crystal, case, theory, remark, e33 [C/m²], e31 [C/m²], e15 [C/m²], "e31,eff of a substrate-clamped thin film [C/m²]"
scandium-doped wurtzite GaN (16.7% of cation sites), "(0001) film at -3% biaxial strain, one quasi-random Ga40Sc8N48 cell, single domain", r2SCAN+rVV10, not checked against measurements, 0.57, -0.68, -0.48, -0.87